First-principles data

substrate-free Hf0.5Zr0.5O2 film with a thickness of 8 cation layers, cut parallel to the (011) plane of the polar Pca21 crystal, adsorbate-free, polar along c, Hf and Zr ordered in alternate layers; r2SCAN+rVV10 (remark: not checked against measurements; it may have no barrier to the lower form; only metastable); projection of the mid-slab polar displacement onto its bulk direction, normalized by the bulk magnitude: 49 %; absolute in-plane polar displacement of the cations with respect to the anions at mid-film: 0.149 angstrom; cation off-centring towards the positive face, measured relative to the anions at the film centre: 0.053 angstrom